DFT results

crystal & theory & result \\
\hline
Au lattice-matched in-plane to an Mo(110) substrate & r2SCAN+rVV10 & lower principal misfit strain (positive if stretched) (against its own fcc (111)) -11.5 %; higher principal misfit strain (positive if stretched) (against its own fcc (111)) 8.4 %; biaxial misfit strain (positive if stretched) (against bcc (110) at the same volume per atom) -3.4 % \\
Nb lattice-matched in-plane to an Os(0001) substrate & r2SCAN+rVV10 & lower principal misfit strain (positive if stretched) (against its own bcc (110)) -17.1 %; higher principal misfit strain (positive if stretched) (against its own bcc (110)) 1.5 %; biaxial misfit strain (positive if stretched) (against fcc (111) at the same volume per atom) -6.9 % \\